Calculated properties

PBE0-D3(BJ) on r2SCAN+rVV10 geometries run on hydrogenated a-Si containing 10 atomic percent hydrogen (represented by H12Si108), reaction Si-H + NH3 → Si-NH2 + H2 of one molecule with one Si-H bond, lowest found in a search over such bonds (remark: barely checked against measurements; a learned potential made the glass; some cells of the glass have a lower form; probably about 0.2 eV too low, to judge by coupled cluster on molecules) finished: transition-state energy (relative to the free gas and the empty glass) = 0.54 eV
rev-vdW-DF2 on r2SCAN+rVV10 geometries run on SrTiO3 glass, reaction Sr-O + H2 → Sr-H + H-O of one molecule with one Sr-O bond, at one 2.47 Å bond picked for a low product, with the attacked Sr bonded to 8 O, and the leaving O to 1 Ti and 2 Sr at angles of 102° and 117° to the bond (remark: barely checked against measurements; a learned potential made the glass; other bonds change too; probably about 0.2 eV too low, to judge by coupled cluster on molecules; the search is unsure in glasses with a metal; reducing the cations instead may be far more favourable; the attacked bond doesn't fully break; a higher saddle may lie on the way) finished: transition-state energy (relative to the free gas and the empty glass) = 0.89 eV, activation barrier (from the molecule's lowest state beside the bond) = 0.50 eV
r2SCAN on r2SCAN+rVV10 geometries run on hydrogenated amorphous carbon (a-C:H) with 36% H (modelled as C96H54), reaction C-C + HBr → C-Br + H-C of one molecule with one C-C bond, mean over 2 typical bonds (remark: barely checked against measurements; the glass is a bond-switching model; probably about 0.2 eV too low, to judge by coupled cluster on molecules; many such bonds gave no path; at some sites the product is barely a minimum) finished: transition-state energy (relative to the free gas and the empty glass) = 3.69 eV, activation barrier (from the molecule's lowest state beside the bond) = 2.21 eV
PBE0-D3(BJ) on r2SCAN+rVV10 geometries run on Zn2SiO4 glass, reaction Si-O + NH3 → Si-NH2 + H-O of one molecule with one Si-O bond, at one 1.63 Å bond picked as typical, with the attacked Si bonded to 4 O, and the leaving O to 1 Si and 2 Zn at angles of 124° and 129° to the bond (remark: barely checked against measurements; a learned potential made the glass; other bonds change too; probably about 0.2 eV too low, to judge by coupled cluster on molecules; the search is unsure in glasses with a metal; the attacked bond doesn't fully break; counted from a lower form of the glass) finished: transition-state energy (relative to the free gas and the empty glass) = 1.97 eV